La2Pt3AgSn4 intermetallic (space group P-4m2) was studied in r2SCAN, where its mass density equals 10.4 g/cm3.